corundum (Al2O3), Al-site Ga next to Al-site La (GaAl–LaAl), charge -1, spin 1/2, about C1 symmetry, nucleus: O with 2 Al at 1.79 to 1.90 Å, 1 Ga at 2.12 Å and 1 La at 2.13 Å, 2.12 Å from the atom with the most spin / DFT-HSE06 (remark: this charge is never the stable one) / l = 1 component of the spin population in the atom's PAW sphere 0.030 electrons